Compound; Symmetry; System; Functional; Remark; Result
hexagonal Co₃Ni; P6₃/mmc; Ni-site Pt (Pt_Ni), sublattice concentration 1/6; PBEsol+DMFT; -; "largest screened d-shell local moment in the paramagnetic phase 0.893 μB; instantaneous d-shell moment (maximum over sites) 1.639 μB"
hexagonal Ga₃Mg₁₀Zn₃; P6̄2m; Mg-site Sn (Sn_Mg) (next to 3 Ga, 2 Mg and 3 Zn), sublattice concentration 1/20; r2SCAN+rVV10; doubtful: it includes the strain energy of another functional's geometry; energy of substitution 0.45 eV
Li3PS4; Pmn21; N substituting for S (site 2 of 3), 1 in 16; DFT-PBEsol; -; energy of substitution 2.08 eV
trigonal Cl₆MnRbV(112̄0) surface; P312; 9.5-Å-thick slab; DFT-PBEsol; -; largest on-site spin moment 4.430 μB
monoclinic Cu₂IrRh₃Sc₆; Cm; -; DFT-r2SCAN; -; "average distance d_avg from Ir to the 8 nearest atoms 2.788 Å; average distance d_avg from Rh to the 8 nearest atoms 2.791 Å"
MgY2Cu2; P4/mbm; (100) surface, 11.4 Å film; HISS+SOC; doubtful: it includes the strain energy of another functional's geometry; surface energy 1.27 J m⁻²
hexagonal Ga₂Pt₃Sr; P6/mmm; neutral Sr antisite on the Ga site (Sr_Ga), 36-atom simulation cell, with respect to the elemental phases; TM; doubtful: it includes the strain energy of another functional's geometry; energy of formation 3.07 eV
monoclinic AsFeSe(100) surface; P2₁/c; 10.7-Å-thick slab; DFT-r2SCAN; -; conduction band minimum below the vacuum level 4.80 eV